Simulation summary

[HSE06 on r²SCAN+rVV10 geometries] monolayer MgCl2 on monolayer ZrS2 in antiparallel AbC AcB stacking, registry given bottom first, anions in caps, strained to a shared lattice constant a (remark: not checked against measurements): VBM at Γ relative to the vacuum level above = -7.016 eV, fraction of the VBM probability density in layer 1 from the bottom = 100 %, fraction of the VBM probability density in layer 2 from the bottom = 0.00 %, energy of the conduction band bottom at M with the top-side vacuum level set to zero = -5.074 eV, fraction of the CBM state localized on layer 1 from the bottom = 100 %, fraction of the CBM state localized on layer 2 from the bottom = 0.00 %